Simulation summary

DFT-r2SCAN gives an O atom (bonded to 2 In and 1 Ga; 3.11 Å from the defect) at an O vacancy (charge +2; the missing O was bonded to 1 In, 2 Ga and 1 Zn; nearest metals Ga at 2.2 Å, Ga at 2.2 Å, In at 2.3 Å, Zn at 2.7 Å and In at 3.3 Å) in non-crystalline InGaZnO₄ (remark: not checked against measurements; a learned potential made the glass; without the cell's charged background, about 0.2 eV higher per unit of positive charge; with the core hole its sign may differ) an initial-state O 1s binding-energy shift (relative to its element's mean in the defect-free film) of 0.20 eV and an initial-state O 1s binding-energy shift (relative to the same atom without the defect) of 0.26 eV.